Crystal & System & Theory & Result \\
\hline
product complex of the gas-phase protolysis Mo(CH2CHCH2)Cp(CO)2 + N2H4 → Mo(CH2CHCH2)(NH2NH)(CO)2 + CpH & singlet & ωB97X-D3(BJ) & H–C distance (bond formed in the reaction) 1.11 Å; Mayer bond index of the H-C bond that the reaction creates 0.90 \\
the product complex of the gas-phase protolysis Ir(C2H4)2Cp + CH3OH → Ir(C2H4)2(CH3O) + CpH & singlet & ωB97X-D3(BJ) & H–C distance (bond formed in the reaction) 1.11 Å; Mayer bond index of the H-C bond that the reaction creates 0.91 \\
gas-phase reaction HfCpCl3 + Si(OOH)(OSiH3)3 → Hf(OOSi(OSiH3)3)Cl3 + CpH & second reactant: a molecular model of a hydroperoxide; surface modeled: silica & ωB97X-D3(BJ) & r_H–C (new bond in product 2) 1.11 Å; Mayer bond order of the second product's new hydrogen–carbon bond 0.92 \\